Simulation summary

With r2SCAN+U, we obtain for Mg4MnO5 (C2/m) a nearest neighbours (Mg–O) of 2.08 Å and a nearest neighbours (Mn–O) of 2.17 Å.